First-principles data

| Compound | Space group | System | Theory | Remark | Result |
|---|---|---|---|---|---|
| anatase (titanium dioxide) | - | Co on the Ti site (Co_Ti), charge +2, spin 3/2, about C1 symmetry | hybrid DFT (HSE06) | a lower, rearranged state exists | net spin on all the Co atoms 0.96 electrons; net spin on all the O atoms 2.10 electrons; net spin on all the Ti atoms -0.06 electrons |
| alpha-alumina | - | C-Ca pair (C_Al–Ca_Al), in its lowest form at each charge | DD-r2SCAN | not checked against measurements | relaxation volume (charge -1, Fermi level at the valence band top) 14.3 Å³; relaxation volume (charge -1, Fermi level at the conduction band bottom) 6.2 Å³ |
| HfF4(100) | - | ligand transfer F* + AlH(CH3)2 → H* + AlF(CH3)2, which hands H to a top Hf atom (originally bonded to 6 F), 1.52 nm² cell | RPBE//r2SCAN+rVV10 | not checked against measurements | adsorption energy before reaction (negative if bound) -0.67 eV; reaction energy (from the separated reactants to the separated products) 0.47 eV; reaction energy (from the separated reactants to the adsorbed products, before desorption) -0.37 eV; desorption energy of the gaseous product 0.84 eV |
| Al2O3/Al0.25Ga0.75N(0001) | - | Al atom (bonded to 4 N at 1.89 to 1.92 Å; 3.7 Å from the defect's centre; 4.1 Å into the Al0.25Ga0.75N from the interface at the N face (000-1) of Al0.25Ga0.75N) at interstitial H (charge +1; 5.4 Å into the Al0.25Ga0.75N from the interface at the N face (000-1) of Al0.25Ga0.75N) in a stack | r2SCAN ΔSCF on HSE06 geometries | atoms' shifts narrowly missed their lab check; one small model of the interface; the glass has partly ordered; the frozen core made Al's shifts 12% off in test molecules | core-level Al 2p binding-energy shift (relative to the mean line inside the Al0.25Ga0.75N without the defect) 0.44 eV |
| non-crystalline In–Ga–Zn oxide with [In]:[Ga]:[Zn] = 1:4:1 | - | Ga atom (with a share of the trapped electrons; neighbours O at 1.83, 1.86 and 1.96 Å; nearest metal In at 2.62 Å; 3.91 Å from the defect) at interstitial H (charge -1; as a hydroxyl; nearest metals Zn at 2.4 Å, Ga at 2.4 Å, Ga at 2.4 Å, Ga at 2.5 Å and Ga at 2.7 Å) | r2SCAN ΔSCF | not checked against measurements; a learned potential made the glass; metals trap two of the electrons, and in HSE06 such forms are almost never as stable as charge +1; includes a lasting rearrangement of the glass; without the cell's charged background, about 0.2 eV higher per unit of positive charge | core-level Ga 2p binding-energy shift (relative to its element's mean in the defect-free film) -0.71 eV |
| amorphous ternary oxide containing indium and gallium in a mole ratio of 2 to 1 | - | O atom (bonded to 1 In and 2 Ga; 3.87 Å from the defect) at interstitial H (charge +1; as a hydroxyl; nearest metals In at 2.4 Å, In at 2.4 Å, In at 3.0 Å, Ga at 3.1 Å and Ga at 3.1 Å) | HSE06 on r2SCAN geometries | such values missed their lab check; a learned potential made the glass | quadrupole coupling C_Q of ¹⁷O 3.17 MHz |
| tetragonal MgSe2Zn | P-4m2 | Al on the Mg site (Al_Mg), an ordered alloy | DD-RSH-CAM | this method missed its lab check | highest stable charge 1 e; lowest stable charge 0.00 e |
| bare (100) face of MgO | - | surface Mg atom (bonded to 5 O, and to F of the adsorbate; 2.2 Å below the adsorbate-free surface's top heavy atom; one of 2 alike) beside reacted hexafluorobutadiene (split into C4F5 (on Mg and O) and F (on Mg)), coverage 0.71 per nm² | HSE06 ΔSCF on r2SCAN+rVV10 geometries | its lab check passed, but had no case like this; its calibration, in a metal, may not carry over; other products may be lower | core-level Mg 2p3/2 binding energy (from the vacuum level of the adsorbate-free surface, calibrated to one measured line) 53.56 eV |